crystal & case & theory & bond order (Wiberg) of the Si–O linkage to the departing fragment & intrinsic atomic orbital partial charge on the central silicon atom [e] & IAO partial charge of the leaving oxygen atom [e] \\
\hline
second transition state in the aqueous cleavage of the Si-O bond of Si(OH)3-OH by H3PO4 with H3O⁺ & 3 further explicit waters, etchant at 1 mol/L, its parts already together, associative path; at this point: Si-O breaks & ωB97M-V/SMD//B3LYP-D4 & 0.25 & 1.92 & -0.74 \\